Simulation summary

With LDA, we obtain for Sb replacing Co ($\mathrm{Sb_{Co}}$) (6-fold site) in Hf$_4$Co$_7$Ge$_6$ [Im-3m, #229] (1 in 14) (remark: doubtful: it includes the strain energy of another functional's geometry) a substitution energy E$_{sub}$ of 5.36 eV.

Calculations on Ca$_2$SnBi$_4$ [I4/mmm, #139] with LDA yield a density of states within about 0.4 eV of the Fermi energy of 0.477 states/eV per atom.